## CaPb3I8, sheet
HSE06@PBE results
computed smallest direct gap: 3.806 eV

## MgSO (R3m, #160), biaxially strained by -0.8% in the (0001) plane
CHGNet 0.3.0 (machine-learned potential) results
mean atomic volume: 14.1 Å^3/atom

## Zr₃Mn₂Ni₆ (Pmmn, #59)
DFT (PBE) results
cell length a: 4.877 Å
length of lattice vector b: 8.388 Å
unit cell dimension c: 7.582 Å

## Ga₄AlAs₅ (I4̄, #82)
DFT (PBEsol) results
mean atomic volume: 22.7 Å^3/atom

## Sn4Ge9Si3 (P3m1), -1.5% uniaxial strain along [0001]
DFT (PBEsol) results
energy relative to the unstrained structure: 2.338 meV/atom
applied uniaxial stress (σ > 0 for tension): -1.924 GPa

## PdNiIn₃ (P3m1, #156), -0.75% uniaxial strain parallel to [0001]
PET-OMAD-S (machine-learned potential) results
energy relative to the unstrained structure: 0.539 meV/atom
applied uniaxial stress (σ > 0 for tension): -1.262 GPa

## NaGaSi2O6 (C2/c), +2.25% uniaxial strain along [010], other dimensions held
PET-OMat-S+D3(BJ) (machine-learned potential) results
energy relative to the unstrained structure: 3.192 meV/atom
applied uniaxial stress (σ > 0 for tension): 4.181 GPa

## Ti₂MoCu₃ (P3m1, #156), pressure: 15 GPa
DFT (PBEsol) results
mean atomic volume: 12.6 Å^3/atom

## Pb2SbVO6 (Pmm2)
PET-OMat-S (machine-learned potential) results
mean atomic volume: 13.5 Å^3/atom

## Pb₃HfZr₂Se₉ (P3m1, #156), pressure: 2 GPa
DFT (r2SCAN) results
computed smallest direct gap: 0.623 eV

## Ta2CN (Pmmn)
DFT (PBEsol) results
remark: doubtful: it includes the strain energy of another functional's geometry
energy relative to the Pmmm ordering: 9.867 meV/atom

## CdSiN₂ (R3m, #160), pressure: 4 GPa
MACE-MPA-0 (machine-learned potential) results
remark: without LO-TO splitting
ω_max(Γ): 1004 cm⁻¹

## Cd6Se5Te (Cm), +0.75% biaxial strain in the (010) plane
DFT (r2SCAN) results
cell length a: 22.96 Å
length of lattice vector b: 4.359 Å
unit cell dimension c: 7.225 Å
mass per unit volume: 5.497 g cm⁻³
mean nearest-neighbour (NN) spacing: 2.677 Å
distance from cadmium to the closest atom in its first coordination shell: 2.650 Å

## As2Sb2SeTe5 (Pm)
TPSS results
mean atomic volume: 30.5 Å^3/atom

## Ge₄P₂BrCl, 2D sheet, uniaxial strain of +1.5% in the sheet plane, transverse to the shortest primitive vector
DFT (PBEsol) results
computed smallest direct gap: 1.312 eV

## Mg₄Ag₃Au (Im3̄m, #229), biaxially strained by -0.75% in the (001) plane
MACE-MPA-0 (machine-learned potential) results
mean atomic volume: 18.2 Å^3/atom

## PTaO₄ (Cmcm, #63)
SevenNet-0 (machine-learned potential) results
K_0: 115 GPa

## Ga₄P₃As (Amm2, #38)
hybrid DFT (HSE06) results
computed smallest direct gap: 2.064 eV

## ilmenite-type NaNbO₃, uniaxial [112̄0] strain of +2%, laterally clamped
DFT (PBE) results
mean nearest-neighbour (NN) spacing: 2.002 Å
distance from oxygen to the closest atom in its first coordination shell: 1.899 Å
longest center-to-vertex distance in the O coordination polyhedron: 1.907 Å

## In₂O₃ (Pbcn, #60), -2.4% uniaxial strain parallel to [001]
CHGNet 0.3.0+D3(BJ) (machine-learned potential) results
energy relative to the unstrained structure: 2.945 meV/atom
applied uniaxial stress (σ > 0 for tension): -3.087 GPa

## Ca₂SeSO₂ (R3m, #160)
DFT (r2SCAN) results
remark: doubtful: it includes the strain energy of another functional's geometry
formation energy: -1.86 eV/atom

## HfAsI (P3m1, #156)
PET-OMAD-S+D3(BJ) (machine-learned potential) results
formation energy: -0.85 eV/atom

## Mn₃Al₂Ge₄O₁₄ (P321, #150)
DFT (r2SCAN) results
largest local spin magnetic moment μ_spin: 4.610 μ_B

## K₄NiCo₂O₆ (C2/m, #12)
PBE+U results
formation energy: -1.48 eV/atom